Formula & Case & Theory & Remark & Result \\
\hline
the reaction Al(CH3CH(CH2)CH3)3* → Al(CH3CH(CH2)CH3)2* + CH3CH(CH2)CH3* on Al/Sc-terminated Al3Sc(111) precovered with 2.0 (MeCp) per nm² & 2.03 nm² cell & harmonic transition-state theory on optB88-vdW//rev-vdW-DF2 & the same calculation in rev-vdW-DF2 missed its lab check on clean surfaces' barriers; the surface itself rearranges; may be too fast, as any rise to the separated fragments isn't counted & log10 k_f(200 °C) in s⁻¹ 7.8; log10 k_f(300 °C) in s⁻¹ 8.5; log10 k_f(400 °C) in s⁻¹ 9.0 \\
a shorted capacitor of polar (Pca21) ZrO2 (001) between Ti-ended TiN(111) electrodes & 8 cation planes thick, rock-salt TiN strained to fit the film, abrupt single-domain model, polarization counted from cubic fluorite, with 1/2 O removed and 1/2 F added for each outermost cation at its top interface, polarized toward the top interface & PBEsol with a finer k-mesh on r2SCAN+rVV10 geometries & the same calculation in HSE06 missed its lab check & Schottky barrier for electrons Φ_Bn (P away from the contact) 0.74 eV; E_C − E_F at the interface that the polarisation points towards 0.59 eV; depth of the valence-band maximum below the electrode Fermi level (P away from the interface) 3.14 eV; p-type SBH (polarization into the interface) 3.28 eV \\
Ga-Zn-O in the amorphous phase (Ga:Zn at. ratio 1:1) & O atom (bonded to 2 Ga and 2 Zn; 3.28 Å from the defect) at an O vacancy holding one H (charge +1; as H on metal; the missing O was bonded to 2 Ga and 1 Zn; nearest metals Ga at 1.8 Å, Ga at 1.9 Å, Zn at 2.6 Å, Zn at 2.9 Å and Ga at 3.3 Å) & LAK on r2SCAN geometries & such values missed their lab check; a learned potential made the glass & nuclear quadrupole coupling constant C_Q of ¹⁷O -2.37 MHz \\
hydroxylated tetragonal SrTiO3(001), SrO-ended, with 3.3 OH that bridge two Sr and 3.3 lattice OH per nm² & etch step *Sr + *OH + HF(g) + HF(g) → *Sr-F + HF(g) + H2O(g) (HF turning OH into H2O, with a second HF as the proton's relay, with its F going to Sr), 1.21 nm² cell & RPBE//r2SCAN+rVV10 & not checked against measurements; a better way to the gas may need less; other bonds change too; the surface is metastable, as it has a lower form & E_des,total (both gaseous products) 1.72 eV \\